Q: What does DD-RSH-CAM give for ordered Mg₀.₅Zn₀.₅S₀.₈₇₅Se₀.₁₂₅ in P3m1 (+1.5% biaxial strain in the (10-10) plane)?
A: The calculated band-gap energy is 3.57 eV.

Q: What does B1WC give for Cd₂PbSe₄Zn in Pm (Pm order with 46% unlike pairs)?
A: The calculated band-gap energy is 1.15 eV.

Task: estimate the HSE06 hybrid DFT result for Co₂₀FeMnPd₂ in Amm2.
Answer: calculated band-gap energy 0.00 eV

Q: What does PBEsol+DMFT give for MnRu₅ in Amm2?
A: The calculated band-gap energy is 0.00 eV.

Q: What does HSE03 give for RhTa₅ in Cmmm (+3% uniaxial strain along [100], other dimensions held)?
A: The calculated band-gap energy is 0.00 eV.

Q: What does DFT-LDA give for bromine (Br) in C2/m?
A: The calculated band-gap energy is 0.17 eV.

Q: What does PBEsol+DMFT give for vanadium monosulfide (VS) in Fm3̄m (remark: not the ground state)?
A: The calculated band-gap energy is 0.94 eV.

Task: estimate the DSH result for C12H12Br12 in P-1.
Answer: calculated band-gap energy 6.04 eV

Task: estimate the DFT (PBEsol) result for AgCNSe in Pnnm (-1.2% biaxial strain in the (010) plane).
Answer: calculated band-gap energy 1.80 eV

Q: What does GW (G₀W₀@r²SCAN) give for phosphorus trifluoride (PF₃) in Ama2 (+0.75% biaxial strain in the (100) plane)?
A: The calculated band-gap energy is 10.32 eV.

Task: estimate the DFT-LDA result for BaIn₂Ir in Cmcm.
Answer: calculated band-gap energy 0.00 eV

Q: What does HSE06 hybrid DFT give for TaV₂ in Fd3̄m (on the lattice of TaMo2)?
A: The calculated band-gap energy is 0.00 eV.
Experimentally, unstrained TaV2 (C-15, Fd-3m) has a band gap of 0 eV (a metal, no gap).

Task: estimate the HSE06 hybrid DFT result for Ge₂N₂O in Cmc2₁ (+1.12% shear strain between [100] and [010]).
Answer: calculated band-gap energy 4.53 eV

Task: estimate the r2SCAN meta-GGA result for Ni5AgCu4Al2 in Cm.
Answer: calculated band-gap energy 0.00 eV

Q: What does TPSS give for GeSe2 in Fdd2?
A: The calculated band-gap energy is 1.71 eV.
In experiments on GeSe2 (amorphous), the optical gap is 2.2 eV (optical absorption).

Task: estimate the HSEsol result for AsC₂Mn₄Si in P6̄m2 (remark: not the ground state).
Answer: calculated band-gap energy 0.00 eV